Simulation summary

Formula & Space group & Case & Functional & Remark & Substitution energy E$_{sub}$ [eV] \\
\hline
ScFeCo2Sb2 & Pmn21 & Pt substituting for Fe, 1 in 4 & r²SCAN+rVV10 & doubtful: it includes the strain energy of another functional's geometry & -0.01 \\
L12-ordered Pt$_3$Co & - & Cr substitutional on Co ($\mathrm{Cr_{Co}}$), 1 in every 8 substituted & LDA & doubtful: it includes the strain energy of another functional's geometry & -0.26 \\
AlAg$_2$ & P4/nmm & Pt substitutional on Ag ($\mathrm{Pt_{Ag}}$) (next to 12 Ag), 1 in every 16 substituted & MS0 & doubtful: it includes the strain energy of another functional's geometry & 0.04 \\
Rb2LiAsO4 & P21 & Cs substituting for Rb (7-fold site), 1 in 8 & r2SCAN & - & 0.06 \\